Simulation summary

Crystal & Case & Theory & Remark & Result \\
\hline
reaction CH3* → CH2* + H* on Si-terminated CoSi2(111) precovered with 5.4 CH3 per nm² & periodic surface cell of 1.12 square nanometres & RPBE//rev-vdW-DF2 & the surface itself rearranges; the layer rearranges into a lower form than its reference; counts from the reactant's rearranged layer & forward barrier E$_{a}$,fwd, referenced to the adsorbed reactant 1.18 eV \\
bond-breaking step HCOOH* → HCOO* + hydrogen adatom on iridium (211) with a preadsorbed CO density of 9.1 nm⁻² & periodic surface cell of 1.09 square nanometres & RPBE//rev-vdW-DF2 & the reactant is unbound in this method, so this means little & forward barrier E$_{a}$,fwd, referenced to the adsorbed reactant 0.73 eV \\
the reaction CHOH* → CH* + OH* on Al-terminated NiAl(100) & - & optB88-vdW//rev-vdW-DF2 & the same calculation in rev-vdW-DF2 missed its lab check & forward barrier E$_{a}$,fwd, referenced to the adsorbed reactant 0.05 eV \\
surface reaction AlCl3* → AlCl2* + Cl* on aluminum-terminated D023-ZrAl3(110) & - & optB88-vdW//rev-vdW-DF2 & the same calculation in rev-vdW-DF2 missed its lab check & forward barrier E$_{a}$,fwd, referenced to the adsorbed reactant 0.16 eV; E$_{TS}$ relative to the gas-phase reactant -2.03 eV \\
the reaction CH3OH* → CH2OH* + H* on Rh(211) precovered with 9.4 CO per nm² & 1.07 nm² cell & RPBE//rev-vdW-DF2 & the barrier may be far too high, as the path may not begin at the reactant's lowest pose; the reactant is unbound in this method, so this means little & forward barrier E$_{a}$,fwd, referenced to the adsorbed reactant 1.10 eV \\
reaction Al(CH3CH(CH2)CH3)I* → Al(CH3CH(CH2)CH3)* + I* on Al/Cu-terminated θ-CuAl2(101) & - & RPBE//rev-vdW-DF2 & - & forward barrier E$_{a}$,fwd, referenced to the adsorbed reactant 0.30 eV \\
reaction Al(Me-amd)I2* → Al(Me-amd)I* + I* on Al/Cu-terminated η2-CuAl(001) (axes b < c < a) & Me-amd: N,N'-dimethylacetamidinate & r2SCAN+rVV10//rev-vdW-DF2 & the same calculation in rev-vdW-DF2 missed its lab check & forward barrier E$_{a}$,fwd, referenced to the adsorbed reactant 0.14 eV; E$_{TS}$ relative to the gas-phase reactant -2.61 eV \\
bond-breaking step CH$_{3}$CH$_{2}$I* → CH$_{2}$CH$_{2}$I* + hydrogen adatom on molybdenum (110) with a preadsorbed CO density of 10.7 nm⁻² & periodic surface cell of 1.12 square nanometres & RPBE//rev-vdW-DF2 & the barrier may be too high, as the path starts above the reactants' lowest state; further bonds break past the saddle; the reactant is unbound in this method, so this means little; the top lies below the separated reactants or products & forward barrier E$_{a}$,fwd, referenced to the adsorbed reactant 1.79 eV \\
the reaction SiH2Cl2* → SiHCl2* + H* on Ru/Si-terminated CsCl-type RuSi(110) precovered with 3.1 PF3 per nm² & 0.97 nm² cell & r2SCAN+rVV10//rev-vdW-DF2 & the same calculation in rev-vdW-DF2 missed its lab check on clean surfaces' barriers; it may split as it lands & forward barrier E$_{a}$,fwd, referenced to the adsorbed reactant 0.23 eV \\
bond-breaking step CH$_{3}$CH(CH$_{3}$)OH* → CH$_{3}$CH(CH$_{3}$)O* + hydrogen adatom on ruthenium (0001) with a preadsorbed C$_{2}$H$_{5}$ density of 4.9 nm⁻² & periodic surface cell of 1.02 square nanometres & r2SCAN+rVV10//rev-vdW-DF2 & the same calculation in rev-vdW-DF2 missed its lab check on clean surfaces' barriers; the layer has a lower arrangement that the search missed; the search may have missed a lower arrangement of the layer & forward barrier E$_{a}$,fwd, referenced to the adsorbed reactant 0.67 eV; transition-state destabilization relative to the clean surface, both energies referenced to the gas (positive = less stable) 0.24 eV \\
reaction Ru(acac)3* → Ru(acac)2* + acac* on Al-terminated RuAl(100) precovered with 2.5 CH3 per nm² & 1.61 nm² cell, acac: acetylacetonate & r2SCAN+rVV10//rev-vdW-DF2 & the same calculation in rev-vdW-DF2 missed its lab check on clean surfaces' barriers; DFT didn't follow the whole path & forward barrier E$_{a}$,fwd, referenced to the adsorbed reactant 0.17 eV \\
HF* → F* + H* on Al-terminated Ni$_{2}$Al$_{3}$(10-11) & - & rev-vdW-DF2 & this method missed its lab check & forward barrier E$_{a}$,fwd, referenced to the adsorbed reactant 0.06 eV; E$_{TS}$ relative to the gas-phase reactant -0.32 eV \\
CCHCHCCHC* → CHCHCCHC* + C* over the Mo/Si-terminated tetragonal MoSi$_{2}$(110) surface & - & r2SCAN+rVV10//rev-vdW-DF2 & the same calculation in rev-vdW-DF2 missed its lab check; the barrier may be too low, as DFT didn't follow the whole path & forward barrier E$_{a}$,fwd, referenced to the adsorbed reactant 1.66 eV \\
SiH$_{2}$Cl$_{2}$* → SiHCl$_{2}$* + H* on Ni/Si-terminated NiSi(111) with 0.6 iPr-dad per nm² & 1.54 nm² cell, iPr-dad: 1,4-diisopropyl-1,4-diazabutadiene & optB88-vdW//rev-vdW-DF2 & the same calculation in rev-vdW-DF2 missed its lab check on clean surfaces' barriers & forward barrier E$_{a}$,fwd, referenced to the adsorbed reactant 0.37 eV; E$_{TS}$ − E(separately adsorbed products) 1.73 eV; E$_{TS}$ relative to the gas-phase reactant -0.19 eV \\
the reaction Hf(HCl)NCl* → HfNCl* + HCl* on Hf/N-terminated HfN(100) & - & rev-vdW-DF2 & this method missed its lab check; freeing the products takes more than this barrier; a reactant or product has no intact minimum & forward barrier E$_{a}$,fwd, referenced to the adsorbed reactant 0.25 eV \\